DFT results

IGZO (InGaZnO₄) (P2/m, #10), O vacancy paired with a N-for-O substitution, Ga and Zn ordered in rows, charge 0, spin 1/2, on the O site with 2 Ga and 2 Zn at a mean 1.99 Å and the O site with 2 Ga and 2 Zn at a mean 2.03 Å, about C1 symmetry, nucleus: O with 1 Ga at 1.93 Å and 3 In at 2.22 to 2.23 Å, 1.93 Å from the atom with the most spin by HSE06 (remark: this charge is never the stable one) -> isotropic hyperfine parameter a for ¹⁷O -74.9 MHz, anisotropic ¹⁷O hyperfine coupling constant b (A∥ = a + 2b) -9.06 MHz, ¹⁷O quadrupole coupling constant -2.61 MHz, EFG asymmetry (Vxx − Vyy)/Vzz 0.23, ∫(ρ↑ − ρ↓) dV over the atom's Voronoi cell 0.069 electrons, l = 0 projected spin population in the atom's PAW sphere 0.009 electrons
monoclinic hafnium dioxide, interstitial Ta atom, charge 0, spin 1/2, about C1 symmetry, nucleus: O with 4 Hf at 2.13 to 2.31 Å and 1 Ta at 2.19 Å, 2.19 Å from the atom with the most spin by PBEsol on HSE06 geometries -> isotropic hyperfine parameter a for ¹⁷O -19.6 MHz, anisotropic ¹⁷O hyperfine coupling constant b (A∥ = a + 2b) -1.08 MHz, ¹⁷O quadrupole coupling constant 1.85 MHz, ∫(ρ↑ − ρ↓) dV over the atom's Voronoi cell 0.015 electrons
α-quartz silicon dioxide (P3₂21, #154), interstitial H atom paired with a C-for-O substitution, charge 0, spin 1/2, about C1 symmetry, nucleus: O with 2 Si at 1.61 to 1.62 Å, 2.79 Å from the atom with the most spin by PBEsol on HSE06 geometries -> isotropic hyperfine parameter a for ¹⁷O -2.04 MHz, anisotropic ¹⁷O hyperfine coupling constant b (A∥ = a + 2b) -4.22 MHz, ¹⁷O quadrupole coupling constant -4.78 MHz, ∫(ρ↑ − ρ↓) dV over the atom's Voronoi cell 0.025 electrons
corundum (aluminium oxide), interstitial Al, charge -2, spin 1/2, about C3 symmetry, nucleus: O with 4 Al at 1.85 to 1.94 Å, 1.89 Å from the atom with the most spin, mean of 3 alike by PBEsol on HSE06 geometries (remark: the state is in doubt) -> isotropic hyperfine parameter a for ¹⁷O -41.0 MHz, anisotropic ¹⁷O hyperfine coupling constant b (A∥ = a + 2b) -6.70 MHz, ¹⁷O quadrupole coupling constant -2.17 MHz, ∫(ρ↑ − ρ↓) dV over the atom's Voronoi cell 0.053 electrons